DFT results

We ran r2SCAN+rVV10 with HSE06 band edges on monolayer zirconium nitride chloride stacked on monolayer molybdenum ditelluride and found that its electron barrier from MoTe2 into ZrNCl is -0.864 eV.
We ran r2SCAN+rVV10 with HSE06 band edges on monolayer lanthanum oxybromide stacked on monolayer palladium diselenide and found that its electron barrier from PdSe2 into LaOBr is 1.32 eV.
When monolayer calcium hydroxide stacked on monolayer arsenene is calculated with r2SCAN+rVV10 with HSE06 band edges, the electron barrier from arsenene into Ca(OH)2 is 2.49 eV.
When monolayer platinum ditelluride stacked on monolayer molybdenum diselenide is calculated with r2SCAN+rVV10 with HSE06 band edges, the electron barrier from MoSe2 into PtTe2 is -0.159 eV.
We ran r2SCAN+rVV10 with HSE06 band edges on monolayer MoxW1−xSe2 (x = 0.75) stacked on monolayer ZrSSe and found that its electron barrier from ZrSSe into Mo0.75W0.25Se2 is 1.14 eV.
We ran r2SCAN+rVV10 with HSE06 band edges on monolayer molybdenum ditelluride stacked on monolayer bismuth telluride (remark: unreliable, as it has next to no gap) and found that its electron barrier from Bi2Te3 into MoTe2 is 1.25 eV.
We ran r2SCAN+rVV10 with HSE06 band edges on WTe2 on WSTe and found that its electron barrier from WSTe into WTe2 is -0.585 eV.
When MgCl2 on PtTe2 is calculated with r2SCAN+rVV10 with HSE06 band edges, the electron barrier from PtTe2 into MgCl2 is 2.10 eV.
When monolayer WSTe stacked on monolayer molybdenum disulfide is calculated with r2SCAN+rVV10 with HSE06 band edges, the electron barrier from MoS2 into WSTe is 1.10 eV.
We ran r2SCAN+rVV10 with HSE06 band edges on LaOCl on WSi2N4 and found that its electron barrier from WSi2N4 into LaOCl is 0.763 eV.
When monolayer hafnium diselenide stacked on monolayer WSSe is calculated with r2SCAN+rVV10 with HSE06 band edges, the electron barrier from WSSe into HfSe2 is -1.40 eV.
We ran r2SCAN+rVV10 with HSE06 band edges on Ca(OH)2 on Mo0.75W0.25S2 and found that its electron barrier from Mo0.75W0.25S2 into Ca(OH)2 is 3.08 eV.